[DFT-r2SCAN] BaF6Os (R-3m): ΔEf = -2.82 eV per atom
[DFT-HSE06] PbSe (Pm-3m), at 2 GPa (remark: doubtful): D(E) averaged from about 0.2 eV below to about 0.2 eV above EF = 0.232 states/eV per atom